HISS predicts that orthorhombic ScTaB₄ (Immm) has a density of states within about 0.2 eV of the Fermi level of 0.101 states/eV per atom.